Computed values

The (001) face of intermetallic Ni3Sn4 [C2/m] (10.0 Å slab) was studied in GGA-PBEsol, where its surface energy equals 1.08 J/m2.
The (010) face of YTlGe (yttrium thallium germanide) [Cmcm] (20.7 Å slab) was studied in GGA-PBE, where its surface energy equals 0.85 J/m2.